Calculated properties

F_O substitutional defect in the TiN(111)/m-HfO2(001)/TiN(111) heterostructure, site coordinated to 2 Hf and 1 Ti, 2.2 Å from the electrode's surface plane at interface 1, 6.3×10¹³ cm⁻² / r2SCAN (remark: one site in one model) / Bader charge transfer from defect to electrode, in electrons gained by the electrode 0.19 / nearest-neighbour distance of the F atom (F–Hf) 2.1 Å / fluorine Bader charge -0.84 e
O interstitial in a TiN(001)/monoclinic ZrO2(010)/TiN(001) stack, 2.0 Å from the outermost electrode layer at interface 1, areal density 9.2×10¹³ cm⁻² / PBEsol (remark: one site in one model; the defect moves or rebonds away from this site) / Bader charge transfer from defect to electrode, in electrons gained by the electrode -0.68 / oxygen Bader charge -1.30 e